PBE0-D3(BJ)/SMD//B3LYP-D4 with no outer waters and a literature proton hydration energy run on the aqueous equilibrium [Ca(C2H3O2)(H2O)6]⁺ ⇌ [Ca(C2H3O2)(OH)(H2O)4] + H2O + H⁺, ligand, in any protonation state: acetate (remark: the same calculation in ωB97M-V/SMD missed its lab check; the method's mean absolute error on like measurements is 4.1 log units) finished: pKa at 25 °C = 16.5
rev-vdW-DF2 run on 2-atom Mg cluster supported on α-cristobalite SiO2(101) with a single-silanol density of 4.9 nm⁻², lowest total energy among the structures sampled, no cluster-surface reaction (remark: the same calculation in r2SCAN+rVV10 missed its lab check) finished: binding energy per atom against isolated adatoms (positive if bound) = 0.05 eV, energy to detach one atom as an isolated adatom = 0.10 eV, energy per atom relative to the bulk metal = 1.16 eV, binding energy per atom against free atoms (positive if bound) = 0.22 eV